[r2SCAN+rVV10] silicon adatom on a single layer of MoSi2N4 in vacuum, with no substrate: most stable charge with Fermi level in mid gap = 0.00 e
[rev-vdW-DF2] lone F adatom on free-standing phosphorene-like (puckered) monolayer GeSe: most stable charge with Fermi level in mid gap = -1 e
[HSE06] fluorite calcium fluoride, substitutional phosphorus impurity at the fluorine site, chemical potentials referenced to the elemental phases (remark: not checked against measurements): most stable charge with Fermi level in mid gap = 2 e, formation energy with Fermi level at valence band top (charge +2) = 0.35 eV
[r2SCAN+rVV10] substitutional Pb on the Ga site in freestanding GaSe monolayer: most stable charge with Fermi level in mid gap = 0.00 e
[HSE06] an adatom of Zr on free-standing monolayer 2H-MoSe2: most stable charge with Fermi level in mid gap = 1 e, highest stable charge = 2 e, lowest stable charge = 0.00 e
[dielectric-dependent range-separated hybrid r2SCAN] H_ad–Ru_W complex, free-standing 2H-phase WS2 single layer: most stable charge with Fermi level in mid gap = 0.00 e, highest stable charge = 1 e, lowest stable charge = -1 e
[r2SCAN+rVV10] Pd adatom defect on a suspended 1T-HfSe2 monolayer: most stable charge with Fermi level in mid gap = 0.00 e
[r2SCAN+rVV10] Cl on N's site beside Cl on N's site in free-standing monolayer h-BN: most stable charge with Fermi level in mid gap = 0.00 e
[HSE06] vanadium on Ti's site in free-standing monolayer TiS3: most stable charge with Fermi level in mid gap = 0.00 e, only stable charge = 0.00 e
[r2SCAN+rVV10] out-of-plane pair of neighboring O_Te substitutions in unsupported monolayer 2H-MoTe2: most stable charge with Fermi level in mid gap = 0.00 e
[HSE06] interstitial Ru inside the layer in free-standing monolayer 2H-WSe2: most stable charge with Fermi level in mid gap = 0.00 e, highest stable charge = 1 e, lowest stable charge = -1 e
[HSE06] free-standing Janus MoSSe ML (2H) containing Te at one Se site: most stable charge with Fermi level in mid gap = 0.00 e, only stable charge = 0.00 e
[dielectric-dependent range-separated hybrid r2SCAN] free-standing Janus WSSe ML (2H) containing Te at one S site: most stable charge with Fermi level in mid gap = 0.00 e, only stable charge = 0.00 e
[HSE06] Zn substituting for S in free-standing monolayer 2H-MoS2: most stable charge with Fermi level in mid gap = 0.00 e, highest stable charge = 1 e, lowest stable charge = -1 e
[HSE06] Ti_S point defect in suspended monolayer 1T-HfS2 (remark: a further charge may be stable): most stable charge with Fermi level in mid gap = 2 e, highest stable charge = 2 e, lowest stable charge = 0.00 e
[dielectric-dependent range-separated hybrid r2SCAN] OH on S's site in free-standing monolayer PdS2 (pentagonal): most stable charge with Fermi level in mid gap = 0.00 e, highest stable charge = 1 e, lowest stable charge = -1 e